[Boltzmann equation in r²SCAN] Gd4AsSe3 (R-3m), temperature: 300: mean width of the phonons, as a share of their frequency, at 300 K by the Boltzmann equation in r2SCAN = 0.83 %, share of the lattice thermal conductivity that is tunnelling between modes at 300 K by the Boltzmann equation in r2SCAN = 1.02 %
[DFT-r2SCAN] strontium nickel osmium oxide (Sr3NiOs2O9) (P-3m1): calculated least direct gap = 1.24 eV
[DFT-r2SCAN] calcium beryllium phosphide (CaBeP) (P6_3/mmc): volume = 17.0 Å³/atom
[DFT-r2SCAN] La2O2Te (I4/mmm): lattice thermal conductivity in its best direction at 300 K by the Boltzmann equation in r2SCAN = 9.60 W/(m K)
[r²SCAN+U] TbCrGeO5 (Pbam) (remark: 4f moments left out): magnetic moment = 0.00 μB/atom
[DFT-r2SCAN] CsTlPb (Imma): magnetic moment = 0.00 μB/atom
[r²SCAN+U] O3-type sodium ferrite: calculated band gap = 1.93 eV
[Boltzmann equation in r²SCAN, with O's mass set to 40] lanthanum gadolinium oxide (LaGdO2) (R-3m), temperature: 300, grain: 50, mass of: O, mass: 40.0 (remark: without scattering by electrons or spins; metallic, and in good metals electrons carry most of the heat; the lattice part leaves out scattering by electrons, so may be too high): mean lattice thermal conductivity at 300 K by the Boltzmann equation in r2SCAN, with one element's mass changed = 12.20 W/(m K), lattice thermal conductivity in its best direction at 300 K by the Boltzmann equation in r2SCAN, with one element's mass changed = 13.55 W/(m K), lattice thermal conductivity in its worst direction at 300 K by the Boltzmann equation in r2SCAN, with one element's mass changed = 9.50 W/(m K), ratio of the best direction's lattice thermal conductivity to the worst's at 300 K by the Boltzmann equation in r2SCAN, with one element's mass changed = 1.43, mean lattice thermal conductivity with one isotope of each element at 300 K by the Boltzmann equation in r2SCAN, with one element's mass changed = 12.32 W/(m K), lattice thermal conductivity along a at 300 K by the Boltzmann equation in r2SCAN, with one element's mass changed = 13.55 W/(m K)
[Boltzmann equation in r²SCAN] CuAlSeS (Cc), temperature: 300: mean lattice thermal conductivity at 300 K by the Boltzmann equation in r2SCAN = 6.02 W/(m K), lattice thermal conductivity in its worst direction at 300 K by the Boltzmann equation in r2SCAN = 5.41 W/(m K), ratio of the best direction's lattice thermal conductivity to the worst's at 300 K by the Boltzmann equation in r2SCAN = 1.26, mean width of the phonons, as a share of their frequency, at 300 K by the Boltzmann equation in r2SCAN = 2.32 %, share of the lattice thermal conductivity that is tunnelling between modes at 300 K by the Boltzmann equation in r2SCAN = 2.08 %
[r²SCAN, from the optical spectrum] palladium selenide (Pd4Se) (P-42_1c): plasma energy of the free electrons = 2.60 eV
[DFT-r2SCAN] calcium palladium germanide (CaPd4Ge2) (P4_2/mnm): bulk modulus = 129 GPa
[DFT-r2SCAN] In4Sb2S9 (P-3c1): shear modulus = 25 GPa, Young's modulus = 67 GPa
[DFT-r2SCAN] (010)-oriented AgCu2PS4 surface (Pmn2_1): surface energy = 0.21 J/m2
[PBEsol+U+V (U and V by linear response)] LiNi3O4 (C2/m), element: Ni: largest moment of an atom by PBEsol+U+V = 1.67 μB
[r²SCAN+rVV10] KSbS2 (C2/c): volume = 28.6 Å³/atom
[DFT-r2SCAN] hafnium zirconium oxide (Hf2Zr2O) (P4/mmm), (111)-oriented surface: work function = 4.25 eV
[Boltzmann equation in the hybrid HSE06, with Ca's mass set to 6.9] calcium vanadium oxide (CaVO2) (R-3m), temperature: 300, mass of: Ca, mass: 6.9: mean width of the phonons, as a share of their frequency, at 300 K by the Boltzmann equation in HSE06, with one element's mass changed = 0.80 %, share of the lattice thermal conductivity that is tunnelling between modes at 300 K by the Boltzmann equation in HSE06, with one element's mass changed = 0.51 %, share of the heat-carrying phonons' scattering that is by four-phonon collisions at 300 K by the Boltzmann equation in HSE06, with one element's mass changed = 6.0 %, free path beyond which half of the heat is carried at 300 K by the Boltzmann equation in HSE06, with one element's mass changed = 61.1 nm
[r²SCAN with the gap of G₀W₀@r²SCAN, with independent particles] BiCoTeO6 (P-31c), gap: G0W0, wavelength: 365, period: 100, width: 30, height: 150: film's refractive index n at 365 nm = 2.64, film's extinction coefficient k at 365 nm = 0.35
[linear response in r²SCAN] potassium copper selenide (KCu4Se3) (P4/mmm): electron-phonon coupling λ = 0.32
[DFT-r2SCAN] titanium niobium carbide (TiNb3C4) (R-3m): formation energy = -0.74 eV/atom
[DFT-r2SCAN] magnesium cadmium zinc selenide (MgCdZn2Se4) (I-42m): volume = 25.0 Å³/atom
[Boltzmann equation in r²SCAN] Sc3AgO (I4/mcm) (remark: without scattering by electrons; metallic, and in good metals electrons carry most of the heat; the lattice part leaves out scattering by electrons, so may be too high): ratio of the best direction's lattice thermal conductivity to the worst's at 300 K by the Boltzmann equation in r2SCAN = 1.18, lattice thermal conductivity in its worst direction at 300 K by the Boltzmann equation in r2SCAN = 4.31 W/(m K), mean lattice thermal conductivity at 300 K by the Boltzmann equation in r2SCAN = 4.57 W/(m K)
[HSEsol] Ag2CuPTe4 (I-42m): formation energy = -0.01 eV/atom
[r²SCAN+rVV10] magnesium zinc tin antimonide (MgZnSn2Sb4) (I-4), (121)-oriented surface: surface energy = 0.62 J/m2